DFT results

Crystal, Space group, Method, Result
monoclinic MnSe₄Ta, C2/m, r²SCAN+rVV10, site moments (Mn) 3.72 μB; site moments (Ta) 0.19 μB
MgZn2-type Ag₂K, -, r2SCAN, absorption of a small sphere in water (400 to 700 nm) 39 μm²/μm³; absorption of a small sphere in water (700 to 1350 nm) 9.8 μm²/μm³
Sr2ThZrN4, P2/m, r2SCAN, nearest neighbours (Zr–N) 2.28 Å; nearest neighbours (Th–N) 2.45 Å; nearest neighbours (Sr–N) 2.65 Å
orthorhombic FFeO, Pmmn, r²SCAN+U+rVV10, formation energy -2.1 eV/atom